First-principles data

compound  theory  reaction energy [kJ/mol]
GaH + H3C–SiH3 insertion reaction  CCSD(T) (PySCF, basis: cc-pV(T+d)Z)  -58.56
Ga(CH3) + H3Si–OCH3 insertion reaction  ωB97M-V (PySCF, def2-TZVPD, basis: jun-cc-pV(T+d)Z)  -42.63
the insertion of AlCl into Cl2HSi-OH  CCSD(T) (PySCF, basis: cc-pV(T+d)Z)  -80.31
N(NH2) + H3Si–SiH3 insertion reaction  MP2 (PySCF, basis: jun-cc-pV(Q+d)Z)  -329.61